First-principles data

monoclinic ZrSnS₂Se₂ (space group No. 12), two-dimensional (2D) nanosheet, layer count 1 / DFT (LDA) (remark: doubtful: it includes the strain energy of another functional's geometry) / formation energy from the elements -0.86 eV atom⁻¹
tetragonal ScRh₂CoB (space group No. 123), rhodium-site nickel (Ni_Rh), substituted fraction x = 1/12 / DFT (LDA) / average DOS within approximately ±0.4 eV of the Fermi level 0.678 states/eV per atom / spin polarization P close to the Fermi level -34.15 % / net spin magnetization integrated over the cell 4.41 μ_B / largest atomic spin magnetic moment 0.644 μ_B
Ge (space group P43212) / DFT (LDA) / calculated largest E_g near the Fermi energy 0.366 eV / calculated highest occupied to lowest unoccupied eigenvalue gap 0.366 eV
CsAuH3 (space group I4/mmm), (100) surface, 6.2 Å film / DFT-HSE06 / conduction band minimum below the vacuum level 1.52 eV
monoclinic Ba₂Ca₃Ag₂ (space group No. 12) / HSE12s / calculated E_gap 0.00 eV
trigonal Ni₂AgAl₃ (space group No. 156) / GAM / average DOS within approximately ±0.2 eV of the Fermi level 0.444 states/eV per atom
triclinic In₃Ga₄Sb₇ (space group No. 1), neutral antimony vacancy (V_Sb) (site 3 of 7), 28-atom supercell / DFT-r2SCAN / calculated highest occupied to lowest unoccupied eigenvalue gap 0.000 eV
Ca2VO3 (space group C2/m), Ti substituting for V, 1 in 8 / DFT-PBEsol / calculated highest occupied to lowest unoccupied eigenvalue gap 0.101 eV